Simulation summary

Task: estimate the r2SCAN+U result for La2ZnNiO6 (R-3) (at 300 K).
Answer: median free path ℓ of the phonons that carry heat 3.5 nm, κ-weighted median phonon speed 2.3 km/s and median relaxation time τ of the heat carriers 1.8 ps

Task: estimate the r2SCAN result for Na2ZnGe2S6 (Cc) (at 300 K).
Answer: median free path ℓ of the phonons that carry heat 16 nm, κ-weighted median phonon speed 2.1 km/s and median relaxation time τ of the heat carriers 6.6 ps

Q: What does r2SCAN give for L10 MnPd (P4/mmm) (T = 300 K)?
A: The median free path ℓ of the phonons that carry heat is 14 nm, the κ-weighted median phonon speed is 2.2 km/s and the median relaxation time τ of the heat carriers is 7.1 ps.

Q: What does r2SCAN+U give for CrTiWO6 (P42nm) (T = 600 K)?
A: The median free path ℓ of the phonons that carry heat is 25 nm, the κ-weighted median phonon speed is 3.5 km/s and the median relaxation time τ of the heat carriers is 6.4 ps.

Task: estimate the r2SCAN+rVV10 result for ordered MoTe1.5Se0.5 (P3m1) (T = 600 K).
Answer: median free path ℓ of the phonons that carry heat 48 nm, κ-weighted median phonon speed 2.3 km/s and median relaxation time τ of the heat carriers 16 ps

Task: estimate the r2SCAN result for CrUSe3 (Pnma) (T = 600 K).
Answer: median free path ℓ of the phonons that carry heat 6.8 nm, κ-weighted median phonon speed 1.7 km/s and median relaxation time τ of the heat carriers 3.5 ps

Task: estimate the r2SCAN result for NaEr(SO4)2 (P21/m) (T = 300 K).
Answer: median free path ℓ of the phonons that carry heat 11 nm, κ-weighted median phonon speed 2.3 km/s and median relaxation time τ of the heat carriers 4.4 ps

Task: estimate the r2SCAN+rVV10 result for Bi2OS2 (P4/nmm) (T = 300 K).
Answer: median free path ℓ of the phonons that carry heat 9.2 nm, κ-weighted median phonon speed 2.0 km/s and median relaxation time τ of the heat carriers 4.4 ps

Q: What does r2SCAN give for LaAlO3 (Imma) (T = 600 K)?
A: The median free path ℓ of the phonons that carry heat is 1.8 nm, the κ-weighted median phonon speed is 3.7 km/s and the median relaxation time τ of the heat carriers is 0.47 ps.

Q: What does r2SCAN+rVV10 give for TaNiS5 (Cmcm) (T = 600 K)?
A: The median free path ℓ of the phonons that carry heat is 23 nm, the κ-weighted median phonon speed is 2.7 km/s and the median relaxation time τ of the heat carriers is 6.0 ps.

Q: What does r2SCAN+U give for BaMn(SO4)2 (R-3) (T = 300 K)?
A: The median free path ℓ of the phonons that carry heat is 12 nm, the κ-weighted median phonon speed is 2.4 km/s and the median relaxation time τ of the heat carriers is 4.5 ps.

Q: What does r2SCAN+rVV10 give for CsVS2 (C2/c) (T = 300 K)?
A: The median free path ℓ of the phonons that carry heat is 9.4 nm, the κ-weighted median phonon speed is 2.1 km/s and the median relaxation time τ of the heat carriers is 3.6 ps.